Relaxed structures from a DFT study of a free-standing 1.09 nm thick (110) film of TaN (Fm-3m); 7 atomic layers

They can include metastable forms, forms that only their symmetry keeps from distorting, and reference structures, such as a clean host or a free molecule. Many lattices were held, and may come from another functional.

A film (7 N and 7 Ta atoms), relaxed in PBEsol:
14
Lattice="3.111 0 0 0 4.3996 0 0 0 24.3" pbc="T T F"
N 0.03 2.179 7.545
Ta 0.008 4.326 7.739
Ta 1.593 2.313 8.969
N 1.518 0.154 9.107
N 0.057 2.06 10.594
Ta 3.019 4.27 10.615
N 1.475 0.117 12.134
Ta 1.621 2.3 12.135
N 0.057 2.057 13.675
Ta 3.02 4.268 13.652
N 1.518 0.149 15.16
Ta 1.594 2.308 15.3
Ta 0.009 4.321 16.529
N 0.031 2.173 16.724

A film (7 N and 7 Ta atoms), relaxed in PBEsol:
14
Lattice="3.111 0 0 0 4.3996 0 0 0 24.3" pbc="T T F"
N 0 2.2 7.494
Ta 0 0 7.697
Ta 1.556 2.2 8.917
N 1.556 0 9.105
N 0 2.2 10.542
Ta 0 0 10.645
N 1.556 0 12.15
Ta 1.556 2.2 12.15
Ta 0 0 13.655
N 0 2.2 13.758
N 1.556 0 15.195
Ta 1.556 2.2 15.383
Ta 0 0 16.603
N 0 2.2 16.806

A film (7 N and 7 Ta atoms), relaxed in r2SCAN:
14
Lattice="3.111 0 0 0 4.3996 0 0 0 24.3" pbc="T T F"
N 0.05 2.12 7.506
Ta 0.033 4.241 7.685
Ta 1.624 2.326 8.89
N 1.49 0.188 9.121
N 0.064 2.08 10.589
Ta 2.974 4.281 10.613
N 1.429 0.178 12.134
Ta 1.646 2.357 12.135
N 0.064 2.078 13.68
Ta 2.974 4.28 13.654
N 1.491 0.185 15.147
Ta 1.624 2.323 15.379
Ta 0.034 4.238 16.583
N 0.051 2.117 16.763

A film (7 N and 7 Ta atoms, net moment 1.6 μB), relaxed in r2SCAN:
14
Lattice="3.111 0 0 0 4.3996 0 0 0 24.3" pbc="T T F"
N 0.049 2.138 7.531
Ta 0.029 4.303 7.671
Ta 1.623 2.325 8.916
N 1.491 0.161 9.102
N 0.068 2.06 10.586
Ta 2.97 4.269 10.599
N 1.436 0.153 12.134
Ta 1.648 2.335 12.135
N 0.068 2.059 13.683
Ta 2.97 4.268 13.669
N 1.492 0.16 15.166
Ta 1.624 2.324 15.352
Ta 0.029 4.303 16.598
N 0.05 2.136 16.737
